Simulation summary

A Pt_i center in α-quartz SiO2 [No. 154] (charge -1, spin 1/2, about C1 symmetry, nucleus: O with 2 Si at 1.61 Å, 2.81 Å from the atom with the most spin) was studied in r2SCAN on HSE06 geometries (remark: this charge is never the stable one; in a test radical the isotropic part was over 25% off the all-electron value), where its isotropic ¹⁷O hyperfine constant A_iso equals -8.93 MHz and its anisotropic ¹⁷O hyperfine coupling constant b (A∥ = a + 2b) equals -1.33 MHz.

Within HSE06, a Si_Hf center in hafnium oxide HfO2 [No. 29] (charge +1, spin 1/2, about C1 symmetry, nucleus: O with 3 Hf at 2.00 to 2.22 Å, 2.84 Å from the atom with the most spin) (remark: the electron may be partly the host's own) is found to have an isotropic ¹⁷O hyperfine constant A_iso of -5.50 MHz, an anisotropic ¹⁷O hyperfine coupling constant b (A∥ = a + 2b) of -4.74 MHz, an electric quadrupole interaction constant eQV_zz/h of O-17 of 1.81 MHz, an electric field gradient asymmetry parameter of 0.40, an atomic spin population (Voronoi partitioning) of 0.026 electrons and an integrated s spin density inside the atomic PAW sphere of 0.001 electrons.